Calculated properties

With LAK on r2SCAN geometries, we obtain for a Ga atom (bonded to 4 O; to 5 O without the defect; 3.22 Å from the defect) at an O vacancy holding one H (charge -1; as H on metal; the missing O was bonded to 1 In, 1 Ga and 1 Zn; nearest metals Ga at 1.8 Å, Zn at 2.1 Å, In at 2.6 Å, Zn at 2.7 Å and Zn at 3.3 Å) in InGaZnO₄ in the amorphous phase (remark: such values missed their lab check; a learned potential made the glass; it may ionize in a larger cell; metals trap two of the electrons, and in HSE06 such forms are almost never as stable as charge +1; includes a lasting rearrangement of the glass) a ⁷¹Ga quadrupole coupling constant (C_Q) of 17.0 MHz.
With r²SCAN, we obtain for a Ga atom (bonded to 5 O; 3.54 Å from the defect) at an O vacancy holding two H (charge 0; as two H on metals; the missing O was bonded to 3 Ga; nearest metals Ga at 1.7 Å, Ga at 1.9 Å, Ga at 2.1 Å, Ga at 2.9 Å and Ga at 3.2 Å) in Ga₂O₃ in the amorphous phase (remark: such values missed their lab check; a learned potential made the glass) a ⁷¹Ga quadrupole coupling constant (C_Q) of -18.1 MHz and an electric-field-gradient (EFG) asymmetry η of 0.79.
With LAK on r2SCAN geometries, we obtain for a Ga atom (bonded to 4 O; 1.73 Å from the defect) at an O vacancy (charge +2; the missing O was bonded to 3 Ga; nearest metals Ga at 1.7 Å, Ga at 1.9 Å, Zn at 3.1 Å, Zn at 3.3 Å and Ga at 3.4 Å) in amorphous In-Ga-Zn oxide (In:Ga:Zn = 1:3:2) (remark: such values missed their lab check; a learned potential made the glass; includes a lasting rearrangement of the glass) a ⁷¹Ga quadrupole coupling constant (C_Q) of 19.5 MHz.